DFT results

formula & space group & theory & result \\
\hline
La2AgGaS5 & Cmc21 & r2SCAN & m*$_{h}$,∥c 2.4 m0; effective hole mass parallel to b 3.4 m0; hole effective mass along [100] 3.6 m0 \\
TbNi(SO4)(OH)3 & Pnma & r²SCAN+U & effective hole mass parallel to b 4.5 m0; m*$_{h}$,∥c 30 m0; hole effective mass along [100] 33 m0 \\
KCeGaS$_{4}$ & P2$_{1}$/m & r²SCAN+rVV10 & effective hole mass parallel to b 0.26 m0; hole effective mass along [100] 1.2 m0; hole effective mass perpendicular to the ab plane 5.8 m0 \\
schmitterite (uranyl tellurite) & - & r²SCAN+rVV10 & m*$_{h}$,∥c 1.6 m0; effective hole mass parallel to b 4.9 m0; hole effective mass along [100] 5.9 m0 \\
C$_{13}$H$_{15}$N$_{3}$O$_{3}$ & Cc & r²SCAN+rVV10 & hole mass along an axis tilted 22° from [10$\bar{1}$] 7.2 m0; effective hole mass parallel to b 16 m0; hole mass along an axis tilted 3° from [101] 38 m0 \\
K$_{2}$CoO$_{2}$ & P2$_{1}$/c & r²SCAN+U & m*$_{h}$,∥c 27 m0 \\
K2AgBr4 & P4/mmm & r²SCAN+rVV10 & ab-plane hole mass 1.1 m0 \\
K$_{2}$AcBiTe$_{4}$ & P2/m & r²SCAN+rVV10 & effective hole mass parallel to b 0.62 m0; m$_{h}$ at 8° to the (100) plane normal 1.1 m0; hole mass 8° off the c-axis 3.1 m0 \\
LiCuPa2S5 & Cmc21 & r2SCAN & hole effective mass along [100] 5.9 m0; m*$_{h}$,∥c 8.2 m0; effective hole mass parallel to b 16 m0 \\
C$_{32}$H$_{36}$Br$_{2}$N$_{4}$ & P$\bar{1}$ & r²SCAN+rVV10 & hole mass along an axis tilted 16° from [1$\bar{1}$0] 2.7 m0; hole mass along an axis tilted 21° from [110] 3.1 m0 \\
LaBS3 & C2/m & r2SCAN & hole mass along an axis tilted 16° from [10$\bar{1}$] 0.39 m0; effective hole mass parallel to b 1.9 m0; hole mass along an axis tilted 26° from [101] 7.1 m0 \\
Ba$_{5}$As$_{2}$O$_{2}$ & Ima2 & r²SCAN+rVV10 & hole effective mass along [100] 0.72 m0; m*$_{h}$,∥c 1.6 m0; effective hole mass parallel to b 2.5 m0 \\
Pb$_{2}$Cu(BO$_{3}$)$_{2}$ & P2$_{1}$/c & r2SCAN & effective hole mass parallel to b 3.8 m0; hole effective mass m$_{h}$* at 5° from the (001) normal 4.2 m0; m$_{h}$* (5° from a) 15 m0 \\
LiCuBr$_{2}$ & I$\bar{4}$2d & r2SCAN & ab-plane hole mass 4.1 m0; m*$_{h}$,∥c 2.7 m0 \\
CsNaAg2I4 & I222 & r²SCAN+rVV10 & effective hole mass parallel to b 0.47 m0; hole effective mass along [100] 0.88 m0; m*$_{h}$,∥c 1.0 m0 \\
CsTlCoCl$_{6}$ & C2 & r²SCAN+U+rVV10 & effective hole mass parallel to b 6.7 m0; m$_{h}$* (9° from a) 16 m0 \\
Li$_{2}$LaInO$_{4}$ & I$\bar{4}$2m & r2SCAN & ab-plane hole mass 3.6 m0; m*$_{h}$,∥c 3.7 m0 \\
TaP$_{4}$S$_{6}$Cl$_{5}$ & P$\bar{1}$ & r²SCAN+rVV10 & hole mass along an axis tilted 20° from [1$\bar{1}$0] 5.7 m0; hole mass along an axis tilted 14° from [110] 7.0 m0; hole mass 10° off the c-axis 18 m0 \\
Rb2PaOCl5 & I4mm & r²SCAN+rVV10 & ab-plane hole mass 12 m0; m*$_{h}$,∥c 5.3 m0 \\
K$_{3}$NaSn$_{3}$Se$_{8}$ & P4/nbm & r²SCAN+rVV10 & ab-plane hole mass 1.2 m0; m*$_{h}$,∥c 34 m0 \\
LiHg$_{2}$Cl$_{5}$ & P1 & r²SCAN+rVV10 & hole mass along an axis tilted 13° from [1$\bar{1}$0] 1.5 m0; hole mass along an axis tilted 2° from [111] 2.8 m0; hole mass along an axis tilted 9° from [10$\bar{1}$] 7.7 m0 \\
PSe$_{2}$ & C2/m & r²SCAN+rVV10 & effective hole mass parallel to b 0.12 m0; hole effective mass along [100] 0.26 m0; hole effective mass perpendicular to the ab plane 7.9 m0 \\
BePH$_{3}$ & C2 & r²SCAN+rVV10 & hole effective mass along [100] 0.49 m0; effective hole mass parallel to b 0.50 m0 \\
YScN$_{2}$ & P4/mmm & r2SCAN & ab-plane hole mass 0.51 m0; m*$_{h}$,∥c 0.42 m0 \\